DFT results

crystal  functional  remark  ΔH_298K for the reaction [kJ/mol]
gas-phase reaction GaH2(SMe) → GaH + MeSH  ωB97M(2)//PBE0-D3(BJ)  not checked against measurements  155.4